Computed values

When O9 Sr3 W2 (#166) is calculated with DFT-PBEsol (remark: doubtful), the hole mass (harmonic mean over directions) is 1.410 m_e. When Pt4 S1 Se3 (#121) is calculated with DFT-r2SCAN (remark: doubtful), the hole mass (harmonic mean over directions) is 0.632 m_e. When Cs2 La2 S1 Se3 (#156) is calculated with WC, the hole mass (harmonic mean over directions) is 0.850 m_e. We ran TASK on Sr4Sb2O (I4mm) and found that its hole mass (harmonic mean over directions) is 0.381 m_e. We ran DFT-PBEsol on As1 Au1 O4 (#82) (remark: doubtful) and found that its hole mass (harmonic mean over directions) is 3.578 m_e. We ran DFT-r2SCAN on Br1 Cl3 Li3 Na1 (#221) (remark: doubtful) and found that its hole mass (harmonic mean over directions) is 1.144 m_e. When Li2 Ra1 Se4 Si1 (#121) is calculated with DFT-r2SCAN, the hole mass (harmonic mean over directions) is 0.834 m_e. When CaMoS4 (I41/a) is calculated with MS2, the hole mass (harmonic mean over directions) is 1.084 m_e. We ran r²SCAN+D3(BJ) on Be1 Mg3 S1 Se1 Te2 (#8) (remark: doubtful) and found that its hole mass (harmonic mean over directions) is 0.616 m_e. When S1 Te1 Tl1 Y1 (#160) is calculated with rMGGAC, the hole mass (harmonic mean over directions) is 0.349 m_e. We ran DFT (LDA) on Cs2AgSb (Cmcm) and found that its hole mass (harmonic mean over directions) is 1.208 m_e and its highest zone-centre vibration of the computed cell is 202.4 cm⁻¹. We ran DFT (LDA) on Na1 Rb1 Te1 (#216) (remark: doubtful) and found that its hole mass (harmonic mean over directions) is 9.250 m_e.